r2SCAN+rVV10 predicts that a Cl atom (bonded to Si, and to Zn of the surface) of intact adsorbed SiCl4 on pristine surface of amorphous InGaZnO4 (θ = 0.86 nm⁻²) (remark: one small patch, and a learned potential made the glass; at best metastable, as a reacted form is lower) has a Cl-Si bond distance of 2.28 angstrom, a bond length between adsorbate Cl and surface Zn of 2.35 angstrom and a z coordinate relative to the highest non-hydrogen atom of the slab without adsorbate of 0.7 angstrom. r2SCAN+rVV10 predicts that a Cl atom (in Cl2H2NSi; bonded to Si; one of 2 alike) of the adsorbed product of the step N-SiCl3* + NH3 → N-SiCl2(NH2)* + HCl (earlier: SiCl4 binds at N-H and loses Cl as HCl) on β-Si3N4(0001) with 6.0 NH2 and 6.0 NH per nm² (coverage 0.67 per nm²) (remark: the product may have lower forms) has a Cl-Si bond distance of 2.08 angstrom and a z coordinate relative to the highest non-hydrogen atom of the slab without adsorbate of 2.5 angstrom. r2SCAN+rVV10 gives a Cl atom (bonded to Si, and to Ru of the surface; one of 2 alike) of intact adsorbed Si(nPr)Cl3 on clean Ru(0001) (θ = 0.99 nm⁻²) (remark: at best metastable, as a reacted form is lower) a Cl-Si bond distance of 2.07 angstrom, a bond length between adsorbate Cl and surface Ru of 2.64 angstrom and a z coordinate relative to the highest non-hydrogen atom of the slab without adsorbate of 2.7 angstrom. r2SCAN+rVV10 predicts that a Cl atom (bonded to Si and Co of the surface) of reacted SiMe2Cl2 (split into C2H6ClSi (on Co) and Cl (on Co and Si)) on uncovered (111) face of CoSi2 with a terminal silicon–cobalt–silicon trilayer (θ = 0.91 nm⁻²) (remark: other products may be lower) has a bond length between adsorbate Cl and surface Si of 2.17 angstrom, a bond length between adsorbate Cl and surface Co of 2.39 angstrom and a z coordinate relative to the highest non-hydrogen atom of the slab without adsorbate of 1.7 angstrom. r2SCAN+rVV10 predicts that a Cl atom (bonded to Si of the surface) of reacted SiH3Cl (split into SiH3 (on Ni and Si) and Cl (on Si)) on bare Pnma-NiSi(010) (shortest cell edge along b) (θ = 0.89 nm⁻²) (remark: the thin slab distorts; the surface is metastable, as it has a lower form; other products may be lower) has a bond length between adsorbate Cl and surface Si of 2.11 angstrom and a z coordinate relative to the highest non-hydrogen atom of the slab without adsorbate of 2.1 angstrom.